First-principles data

monoclinic hafnium oxide in P2_1/c, lanthanum–tin defect pair (La_{Hf}–Sn_{Hf}), charge 0, spin 1/2, about C1 symmetry, nucleus: Hf with 7 O at 2.00 to 2.34 Å, 2.17 Å from the atom with the most spin by HSE (remark: the isotropic part lacks core polarization) => principal ¹⁷⁷Hf hyperfine value (smallest in size) -21.8 MHz, principal ¹⁷⁷Hf hyperfine value (middle in size) -23.4 MHz, principal ¹⁷⁷Hf hyperfine value (largest in size) -25.0 MHz